Computed values

crystal & system & theory & remark & result \\
\hline
substitutional nitrogen impurity (N_O) in amorphous InGaZnO$_4$ prepared by melt quenching at 270 K/ps & at an O site originally bonded to Ga at 1.84 Å, Zn at 2.05 Å, In at 2.14 Å, Zn at 2.18 Å & r2SCAN & a learned potential made the glass; not checked against measurements, and a related check on crystals missed; a single hole may be bound too weakly; one site in one model; the holes would rather be in the valence band & (1+/0) CTL below the CBM 1.38 eV; (1+/0) CTL above the VBM -0.15 eV \\
hfac* + N$_2$H$_4$* → Hhfac* + NH$_2$NH* on Rh(111) & Hhfac: hexafluoroacetylacetone (enol), hfac: hexafluoroacetylacetonate & harmonic transition-state theory on rev-vdW-DF2 & this method missed its lab check on barriers; the saddle has no imaginary mode on a rigid slab & lg(k$_{rev}$/s⁻¹) at 300 °C, site-normalised, unit coverages 10.8 \\
Cu impurity at the Σ9 (221)[1-10] symmetric tilt grain boundary in face-centered cubic Ir & one solute atom per 0.89 nm² & RPBE & only its sign in r2SCAN was checked against measurements & Rice-Wang strengthening energy per solute atom (positive = strengthening, negative = embrittling), solute left at its as-cleaved site -0.27 eV \\
the gas-phase dissociative ionization e⁻ + HfCl(OH)2 → HfCl(OH) + OH⁺ + 2 e⁻ & - & ωB97M-V//ωB97X-D3(BJ) & not checked against measurements; the spin-orbit correction may lower a closed shell slightly too much & reaction threshold energy from thermochemistry at 0 K 18.42 eV \\
cleavage of the Si–O bond by H$_3$PO$_4$ in water for the SiF$_3$-OGe(OH)$_3$ cluster model of oxidized SiGe & 3 further explicit waters, etchant at 1 mol/L, associative path & ωB97M-V/SMD//B3LYP-D4 & this method missed its lab check & electronic energy of adduct INT3 minus the sum of the electronic energies of the isolated reactants -71.2 kJ mol⁻¹; electronic energy change from the separated reactants to the fourth transition state (transfer of hydrogen) -51.0 kJ mol⁻¹; ΔE$_{el}$ for separated reactants → Int4 (adduct) -54.9 kJ mol⁻¹; ΔE$_{el}$(TS5, Si–O cleavage) vs. separated reactants -40.6 kJ mol⁻¹; electronic energy of the product complex relative to the isolated reactants -59.2 kJ mol⁻¹ \\
isolated neutral He–As atom pair & lowest electronic state found, relative to the separate atoms & scalar-relativistic r²SCAN & not checked against measurements & interaction potential at an internuclear distance of 0.07 Å 8024.1 eV; interaction potential at an internuclear distance of 0.1 Å 4704.6 eV; interaction potential at an internuclear distance of 0.125 Å 3282.9 eV; interaction potential at an internuclear distance of 0.15 Å 2391.3 eV; interaction potential at an internuclear distance of 0.2 Å 1368.6 eV; interaction potential at an internuclear distance of 0.25 Å 843.4 eV \\
the gas-phase dissociative ionization e⁻ + ZnCl(NEtMe) → Zn(NEtMe) + Cl⁺ + 2 e⁻ & - & CCSD(T)//ωB97X-D3(BJ) & not checked against measurements & reaction threshold energy from thermochemistry at 0 K 17.60 eV \\
aqueous [Fe(C2H6NO)(H2O)4]²⁺ & octahedral, sextet, ligand bound by 1 alcohol O and 1 amine N; ligand, in any protonation state: ethanolamine & B3LYP-D4/C-PCM with no outer waters & - & bond length from Fe to the ligand's alcohol O 1.847 Å; iron–amine nitrogen bond length 2.156 Å; shortest bond distance between iron and an aqua ligand 2.102 Å; Fe–H2O bond length (max) 2.152 Å \\
the reaction Ru(cyclo[C(CHCH3)CHCHCHCH])(EtCp)* → Ru(EtCp)* + cyclo[C(CHCH3)CHCHCHCH]* on Ru(0001) & - & r²SCAN+rVV10//rev-vdW-DF2 & this method puts whole depositions too far uphill & reaction energy with each species adsorbed separately -0.89 eV \\
isolated neutral He–Ta atom pair & lowest electronic state found & scalar-relativistic r²SCAN & - & gap from the lowest to the next electron configuration found with the atoms 0.1 Å apart 0.97 eV; gap from the lowest to the next electron configuration found with the atoms 0.3 Å apart 0.76 eV; gap from the lowest to the next electron configuration found with the atoms 0.35 Å apart 0.45 eV; gap from the lowest to the next electron configuration found with the atoms 0.4 Å apart 0.12 eV; gap from the lowest to the next electron configuration found with the atoms 0.45 Å apart 0.20 eV; gap from the lowest to the next electron configuration found with the atoms 0.5 Å apart 0.46 eV \\
amorphous HfO2 between Ti3AlC(001) electrodes & O atom (bonded to 1 Al at 1.84 Å, 1 Hf at 1.95 Å and 1 Ti at 2.07 Å; 1.3 Å outside the electrode's outer plane) in a stack & PBEsol ΔSCF on r²SCAN geometries & atoms' shifts narrowly missed their lab check; one small model of the interface; the stack's own moments are left out; the shift's zero is unsure by a few tenths of an eV & O 1s BE shift (reference: mean peak position in amorphous HfO$_2$, 3–5.5 Å from the metal) -0.54 eV; initial-state O 1s binding-energy shift, referenced to the average in the a-HfO$_2$ at 3–5.5 Å from the metal -0.24 eV; O 1s final-state shift vs. the mean BE in a-HfO$_2$ at 3–5.5 Å from the metal -0.30 eV \\
Ru(EtCp)2 adsorbed on Ge(100)-(2×1), with one H on each dimer atom & coverage 0.78 per nm², intact & HSE06-D3//r²SCAN+rVV10 & not checked against measurements & energy of adsorption, negative when adsorption is favorable -0.83 eV \\